Q: What does r²SCAN+rVV10 give for BaBiAuTe3 in P21/m?
A: The elastic constant (C46) is -0.2 GPa.

Q: What does DFT (r2SCAN) give for Sr2AgAu2 in Immm?
A: The elastic constant (C11) is 75.3 GPa, the elastic constant (C12) is 46.9 GPa, the elastic constant (C13) is 35.4 GPa, the elastic constant (C22) is 69.8 GPa, the elastic constant (C23) is 37.0 GPa and the elastic constant (C33) is 75.7 GPa.

Task: estimate the DFT (r2SCAN) result for Ta4FeCo in I422.
Answer: elastic constant (C11) 301 GPa, elastic constant (C12) 147 GPa, elastic constant (C13) 172 GPa, elastic constant (C33) 353 GPa, elastic constant (C44) 68.6 GPa and elastic constant (C66) 70.8 GPa

Q: What does DFT (r2SCAN) give for ZrPd5 in C2/m?
A: The elastic constant (C11) is 262 GPa, the elastic constant (C12) is 159 GPa, the elastic constant (C13) is 119 GPa, the elastic constant (C22) is 241 GPa, the elastic constant (C23) is 153 GPa and the elastic constant (C33) is 269 GPa.

Q: What does DFT (r2SCAN) give for Sc3Pd7Si4 in C2/m?
A: The elastic constant (C44) is 72.4 GPa, the elastic constant (C55) is 55.3 GPa, the elastic constant (C66) is 76.0 GPa, the elastic constant (C15) is -9.8 GPa, the elastic constant (C25) is 4.2 GPa and the elastic constant (C35) is 7.1 GPa.

Q: What does r²SCAN+rVV10 give for C13H13FN2OS in P-1?
A: The elastic constant (C44) is 7.0 GPa, the elastic constant (C55) is 3.3 GPa, the elastic constant (C66) is 5.2 GPa, the elastic constant (C14) is 0.0 GPa, the elastic constant (C15) is 0.1 GPa and the elastic constant (C16) is 1.4 GPa.

Q: What does DFT (r2SCAN) give for LiGdPtSn in F-43m?
A: The elastic constant (C11) is 150 GPa, the elastic constant (C12) is 74.6 GPa and the elastic constant (C44) is 64.9 GPa.

Q: What does DFT (r2SCAN) give for Am2O2Br in C2/m?
A: The elastic constant (C46) is 4.4 GPa.

Task: estimate the DFT (r2SCAN) result for Y3Ga5SiO14 in P3.
Answer: elastic constant (C15) 16.2 GPa

Task: estimate the DFT (r2SCAN) result for Ca2MnAs2 in Cmc21.
Answer: elastic constant (C11) 104 GPa, elastic constant (C12) 37.1 GPa, elastic constant (C13) 32.7 GPa, elastic constant (C22) 84.9 GPa, elastic constant (C23) 34.0 GPa and elastic constant (C33) 68.7 GPa

Q: What does DFT (r2SCAN) give for PbCuF6 in P-1?
A: The elastic constant (C45) is -3.3 GPa, the elastic constant (C46) is -1.1 GPa and the elastic constant (C56) is 18.5 GPa.

Q: What does DFT (r2SCAN) give for AgAuO2 in P21/c?
A: The elastic constant (C46) is -9.7 GPa.

Q: What does DFT (r2SCAN) give for Sc2Ru4Ga3 in C2/m?
A: The elastic constant (C46) is 5.0 GPa.

Q: What does DFT (r2SCAN) give for BiB2O4(OH) in P31?
A: The elastic constant (C15) is -1.6 GPa.

Task: estimate the r²SCAN+U result for Ba6Y2Fe4O15 in P2/c.
Answer: elastic constant (C44) 38.9 GPa, elastic constant (C55) 51.6 GPa, elastic constant (C66) 48.1 GPa, elastic constant (C15) -3.2 GPa, elastic constant (C25) 1.4 GPa and elastic constant (C35) -1.6 GPa

Task: estimate the DFT (r2SCAN) result for Li2Mg2Si4O11 in P-1.
Answer: elastic constant (C11) 188 GPa, elastic constant (C12) 24.4 GPa, elastic constant (C13) 48.4 GPa, elastic constant (C22) 139 GPa, elastic constant (C23) 40.1 GPa and elastic constant (C33) 203 GPa

Task: estimate the r²SCAN+rVV10 result for Hg(NH2)Cl in Pmma.
Answer: elastic constant (C11) 77.8 GPa, elastic constant (C12) 26.3 GPa, elastic constant (C13) 24.1 GPa, elastic constant (C22) 47.2 GPa, elastic constant (C23) 35.9 GPa and elastic constant (C33) 45.0 GPa

Q: What does DFT (r2SCAN) give for orthorhombic RbClO4?
A: The elastic constant (C11) is 28.5 GPa, the elastic constant (C12) is 19.3 GPa, the elastic constant (C13) is 8.7 GPa, the elastic constant (C22) is 27.0 GPa, the elastic constant (C23) is 9.5 GPa and the elastic constant (C33) is 35.8 GPa.

Q: What does DFT (r2SCAN) give for BaSn2O3 in Cmcm?
A: The elastic constant (C44) is 18.5 GPa, the elastic constant (C55) is 34.1 GPa and the elastic constant (C66) is 7.1 GPa.

Task: estimate the DFT (r2SCAN) result for Ca13Mg2 in P-1.
Answer: elastic constant (C24) -1.3 GPa, elastic constant (C25) 3.9 GPa, elastic constant (C26) -1.4 GPa, elastic constant (C34) 1.2 GPa, elastic constant (C35) -9.5 GPa and elastic constant (C36) 1.5 GPa

Q: What does r²SCAN+rVV10 give for CsNaPuCl6 in P-31c?
A: The elastic constant (C11) is 19.4 GPa, the elastic constant (C12) is 12.3 GPa, the elastic constant (C13) is 9.9 GPa, the elastic constant (C33) is 11.5 GPa, the elastic constant (C44) is 7.1 GPa and the elastic constant (C15) is 3.6 GPa.

Task: estimate the DFT (r2SCAN) result for MgIr4B3 in Pmmm.
Answer: elastic constant (C11) 565 GPa, elastic constant (C12) 127 GPa, elastic constant (C13) 136 GPa, elastic constant (C22) 508 GPa, elastic constant (C23) 148 GPa and elastic constant (C33) 376 GPa

Task: estimate the DFT (r2SCAN) result for L21 PrCu2In.
Answer: elastic constant (C11) 136 GPa, elastic constant (C12) 59.1 GPa and elastic constant (C44) 26.4 GPa

Q: What does r²SCAN+rVV10 give for MnAl2Te4 in I-4?
A: The elastic constant (C16) is 0.9 GPa.

Task: estimate the DFT (r2SCAN) result for Ni9AlSi2 in P4/mmm.
Answer: elastic constant (C11) 336 GPa, elastic constant (C12) 171 GPa, elastic constant (C13) 173 GPa, elastic constant (C33) 336 GPa, elastic constant (C44) 145 GPa and elastic constant (C66) 146 GPa

Q: What does DFT (r2SCAN) give for Hf4MnPd3 in P4/mmm?
A: The elastic constant (C11) is 217 GPa, the elastic constant (C12) is 127 GPa, the elastic constant (C13) is 145 GPa, the elastic constant (C33) is 220 GPa, the elastic constant (C44) is 48.1 GPa and the elastic constant (C66) is 48.1 GPa.

Q: What does DFT (r2SCAN) give for Sr2CoCuSn4 in Amm2?
A: The elastic constant (C11) is 109 GPa, the elastic constant (C12) is 30.9 GPa, the elastic constant (C13) is 41.1 GPa, the elastic constant (C22) is 81.7 GPa, the elastic constant (C23) is 30.9 GPa and the elastic constant (C33) is 103 GPa.

Task: estimate the DFT (r2SCAN) result for Sr13Ni2 in P-1.
Answer: elastic constant (C45) -0.9 GPa, elastic constant (C46) 1.6 GPa and elastic constant (C56) 1.1 GPa

Task: estimate the DFT (r2SCAN) result for Mn5Al in Cmmm.
Answer: elastic constant (C44) 99.9 GPa, elastic constant (C55) 106 GPa and elastic constant (C66) 97.8 GPa

Q: What does DFT (r2SCAN) give for AgIn(SO4)2 in R-3?
A: The elastic constant (C15) is 1.5 GPa.

Q: What does DFT (r2SCAN) give for BaPdZn2 in R3m?
A: The elastic constant (C11) is 99.2 GPa, the elastic constant (C12) is 56.2 GPa, the elastic constant (C13) is 23.1 GPa, the elastic constant (C33) is 74.4 GPa, the elastic constant (C44) is 8.8 GPa and the elastic constant (C14) is -1.2 GPa.

Task: estimate the r²SCAN+rVV10 result for Ni(BrO4)2·6H2O in P-3.
Answer: elastic constant (C15) 0.8 GPa